Computed values

Calculations on InMg₂BaSi (I4mm) with r2SCAN yield a Si-site V_zz of 2.45 ×10²¹ V/m² and a Si-site field-gradient asymmetry parameter of 0.00.
Calculations on Au₅AgCu₆ (Cmmm) with r2SCAN yield a real part of the dielectric constant at a wavelength of 633 nm of -10 and an optical dielectric constant (imaginary part, 633 nm) of 6.9.
With HSE06, we obtain for NiZn₂Tl₃F₉ (P3̄m1) a largest magnitude of the magnetisation integrated over one Ni-centred atomic sphere of 1.77 Bohr magnetons.
Calculations on Rb3In3RuO8 (R-3m) with r2SCAN yield a formation energy from the elements of -1.63 eV atom⁻¹.